MnTiI6 (R3), sheet, 2 layers | rev-vdW-DF2 | ionization potential (IP) 5.67 eV
Na2SO4-V | r²SCAN+D3(BJ)-ATM | ε∞ (isotropic average) 2.190 | polarization-averaged long-wavelength refractive index 1.480; vs measured: refractive index 1.477 (thenardite, at 589 nm)
hexagonal LaCl3 (P63/m), (0001) surface, 6.5 Å film | PBEsol | surface energy 0.44 J m⁻²
trigonal SnGe13Si2 (P3m1) | PBE | calculated E_gap (HOMO-LUMO) 0.000 eV
rhombohedral In2Ga2PSb3 (R3m), substitutional Pb impurity at the Ga site (next to 3 P and 1 Sb), 25% Pb doping | PBEsol | density of states within about 0.4 eV of the Fermi energy 0.185 states/eV per atom
tetragonal Rb2KAsClF5 (I4mm) | PBEsol (remark: doubtful: the cell and its end members may not have kept one structure) | ΔE_mix vs. Fm-3m Rb2KAsF6 and Fm-3m Rb2KAsCl6 -24.72 meV per atom
trigonal Ir2ZnSi2 (P-3m1) | rev-vdW-DF2 | density of states within about 0.2 eV of the Fermi energy 0.317 states/eV per atom
HfPt3S3Se5 (Pm), sheet, 2 layers | r²SCAN+D3(BJ) | cleaving energy 0.40 J m⁻²
rhombohedral Ta2Nb2C3 (R3m) | PBEsol | V/N 12.2 Å^3/atom
tetragonal Hf4N3 (100) (I4/mmm), film thickness 4.5 Å | PBEsol | calculated VBM–CBM gap 0.00 eV
trigonal InGaSeTe (P3m1), neutral vacant Te site (next to 3 Ga), 32-atom supercell, referenced to the pure elements | SevenNet-0+D3(BJ) (machine-learned potential) | E_f 1.83 eV
GaAl7N8 (Pm), neutral N vacancy (site 1 of 8), 32-atom cell | PBEsol | average outward relaxation of the first-neighbor shell around the defect -0.024 angstrom | maximum atomic displacement in the host lattice 0.037 angstrom
CdO, (001) surface slab, ca. 12 Å thick, outermost cadmium exchanged for zinc | revPBE+D3(BJ) (remark: doubtful) | E_vac − EF 5.78 eV
monoclinic In2Al8P5Sb5 (Cm) | r2SCAN | average nearest-neighbor distance around Sb (CN = 4) 2.667 angstrom
rhombohedral ReSTe (R3m), two-dimensional structure, 2 monolayers | PBE | density of states within about 0.2 eV of the Fermi energy 0.839 states/eV per atom
4H-SiC (10-10), H-capped slab of thickness 5.3 Å | LDA | electron affinity 2.19 eV